DFT results

δ-ZnCl2(100), top Zn atom (originally bonded to 4 Cl) carrying 1 acac (the surface has 1 Cl fewer), 1.82 nm² cell; r2SCAN+rVV10; Bader partial charge on the zinc atom 1.24 e; total ligand charge by Bader partitioning -0.63 e; Δz(Zn), outward positive -0.15 Å; bond length from the Zn atom to its nearest bonded surface atom 2.25 Å; remaining back-bond count of the Zn atom to the surface 3